Formula & Symmetry & System & Functional & Remark & Relative energy taking the C2 atomic ordering with 67% unlike-species pairs as zero [meV atom⁻¹] \\
\hline
Mg2SiGeP2As2 & P1 & P1 order with 50% unlike pairs & MS1 & doubtful: it includes the strain energy of another functional's geometry & 2.679 \\
LiRbH$_{2}$Br$_{2}$Cl$_{2}$ & C2 & 22% unlike-species pairs, C2 ordering & DFT-r2SCAN & - & 8.770 \\
HgZnAs$_{2}$P$_{2}$ & C2 & 83% unlike-species pairs, C2 ordering & DFT-r2SCAN & doubtful: it includes the strain energy of another functional's geometry & 21.18 \\